Computed values

| compound | symmetry | theory | theoretical band gap Eg [eV] |
|---|---|---|---|
| HgZn3Te4 | I-42m | HSE | 1.56 |
| Bi3SbTe6 | P21/m | G0W0 with spin-orbit coupling | 0.61 |